Computed values

| crystal | system | method | remark | Fermi-referenced Mo 3d5/2 XPS binding energy calibrated to a single measured peak [eV] | ΔBE(Mo 3d5/2) vs. the substrate peak [eV] | initial-state Mo 3d5/2 chemical shift referenced to the substrate signal [eV] | screening component of the substrate-referenced molybdenum 3d5/2 binding-energy shift [eV] |
|---|---|---|---|---|---|---|---|
| O(2×1)/Mo(110) with threefold-hollow adsorption at θ_O = 0.5 | surface Mo atom (bonded to O and 10 Mo, and to I of the adsorbate; 1.1 Å below the adsorbate-free surface's top heavy atom) beside intact adsorbed SiH2I2, at a coverage of 0.89/nm² | r2SCAN ΔSCF on r2SCAN+rVV10 geometries | its lab check passed, but had no case like this; at best metastable, as a reacted form is lower | 228.07 | 0.18 | 0.33 | -0.15 |